Computed values

With PBEsol, we obtain for a neutral Ga antisite on the P site (site 1 of 5) in GaB4P5 (#8) (supercell size: 30 atoms) a mean radial displacement of the defect's first coordination shell (positive outward) of 0.137 Å and a max. displacement of host atoms of 0.147 Å.